Computed values

Formula & Symmetry & Method & Result \\
\hline
ScBiGa2O6 & R3 & GGA-PBEsol & mass per unit volume 7.165 g/cc; average distance from each atom to its closest neighbor 2.002 Å; a 5.355 Å; unit-cell edge length c 13.70 Å; avg. distance from Ga to its 6 NNs 2.015 Å \\
tetragonal HfTiSnSiO$_{8}$ & I-4m2 & GGA-PBEsol & mass per unit volume 6.136 g/cc; average distance from each atom to its closest neighbor 1.819 Å; a 6.491 Å; unit-cell edge length c 6.436 Å; avg. distance from Hf to its 4 NNs 2.094 Å; avg. distance from Ti to its 4 NNs 1.922 Å \\